{"formula": "Mo(110)-(2×1)-O (0.5 ML, threefold hollow sites) after adsorption of 14.3 F atoms/nm²", "case": "1.12 nm² surface cell", "xc": "r²SCAN+rVV10", "remark": "a rebuilt layer, which a real surface needn't reach; from a provisional projection", "avg. ICOHP(Mo–Mo) of intact backbonds before modification (lifted surface Mo bound to 3 added F) [eV]": -1.44, "average ICOHP of the intact back bonds to Mo after modification, for a lifted surface Mo atom bonded to 3 added F [eV]": -2.12}